DFT results

compound, space group, method, remark, result, experiment
wurtzite indium monoantimonide, -, PBE0, "doubtful: the run may have ended in a false, metastable or unconverged electronic or spin state", computed smallest direct gap 0.357 eV, "InSb (zincblende, F-43m): band gap = 0.17 eV (300 K)"
GeSO3, P21/m, PBEsol, -, computed smallest direct gap 3.166 eV, -
MnO4Pb, #65, PBE, -, net moment 0.50 μB per atom, -
AgSe, #216, PBEsol, -, lattice constant a 5.841 Å; density 6.226 g/cm³; mean distance to the nearest neighbour 2.529 Å, -
MgS8Zn7, #156, HSE06@PBE, -, computed band gap 3.32 eV, -
AlGaSb2, #8, PET-OMAD-S (machine-learned potential), -, volume 28.8 Å³ per atom, -
BLaSc3, #221, WC, -, density of states within about 0.2 eV of the Fermi level 1.405 states/eV per atom, -
YScTa2O8, P2, LDA, -, mean electron mass 1.82 electron masses, -